Calculated properties

According to r²SCAN+D4, anhydrous lithium hydroxide (LiOH) in #129 (under biaxial strain of -2% in the (001) plane) has an electron effective mass of 0.68 m_e.
According to r2SCAN, Al3GaO6 in Cm (-1.5% biaxial strain in the (010) plane) has an electron effective mass of 0.37 m_e.
According to PBE, Na₂Ba₆BiSbO₁₂ in #148 has an electron effective mass of 0.73 m_e.
At the PBEsol level, RbGeBrI₂ in #8 shows an electron effective mass of 0.26 m_e.
According to vdW-DF-C09, Mg₂SnGeO₆ in #146 (under uniaxial strain of -0.8% in the [11̄00] direction) has an electron effective mass of 0.30 m_e.
At the GLLB-SC level, Hf3SnO8 in I-42m shows an electron effective mass of 0.68 m_e.
According to r²SCAN+rVV10, magnesium cobaltite (MgCo₂O₄) in #59 ((100) plane strained biaxially by -3.6%, remaining dimensions unchanged) has an electron effective mass of 1.19 m_e.
According to revPBE+D3(BJ), Al₃PAs₂ in #156 has an electron effective mass of 0.34 m_e.
According to PBEsol, RbYCdN2 in P222 (+2.4% biaxial strain in the (100) plane, other dimensions held) (remark: doubtful: the gap is so narrow that the bands may be inverted) has an electron effective mass of 0.26 m_e.
At the PBEsol level, CdAl₂Te₄ in #82 (at 4 GPa) shows an electron effective mass of 0.27 m_e.
At the PBE+D3(BJ) level, PbZnI₄ in #156 shows an electron effective mass of 0.46 m_e.
According to RPBE+D3, collinsite (Ca₂MgH₄P₂O₁₀) (under biaxial strain of +2% in the (001) plane) has an electron effective mass of 0.48 m_e.
At the PBE level, BiAlO3 in R3m (on the lattice of BiFeO3) shows an electron effective mass of 0.44 m_e.
At the optB88-vdW level, Al5P4As in Imm2 (remark: doubtful) shows an electron effective mass of 0.34 m_e.
At the PBE level, Sn2GeSiO8 in Imm2 (-1.2% biaxial strain in the (001) plane) shows an electron effective mass of 0.22 m_e.
At the PBEsol level, T1-phase sodium metaniobate (under biaxial strain of -3% in the (001) plane) shows an electron effective mass of 0.43 m_e.
At the LDA level, ordered Mg₀.₂₅Zn₀.₇₅O in #6 (shear strain of +1.5% between the [100] and [001] directions) shows an electron effective mass of 0.20 m_e.
According to PBE, cubic Ba2BiTaO6 in Fm-3m has an electron effective mass of 0.61 m_e.
According to PBE, HfZrTi₂O₈ in #6 has an electron effective mass of 1.42 m_e.
At the LDA level, ZrGeCl₆ in #162 shows an electron effective mass of 2.19 m_e.
According to PBEsol, ordered Si₂.₅Ge₀.₅N₄ in #6 has an electron effective mass of 0.47 m_e.
According to PBE, HfTiSn₂O₈ in #156 (remark: doubtful) has an electron effective mass of 2.70 m_e.
According to PBE, a two-dimensional (2D) nanosheet of moly disulfide (MoS₂) (ε_biax = +4.5% in plane) has an electron effective mass of 0.38 m_e.
At the PBE level, hafnium(IV) silicate (HfSiO₄) in #141 (under uniaxial strain of +2.4% in the [100] direction) (remark: doubtful) shows an electron effective mass of 2.89 m_e.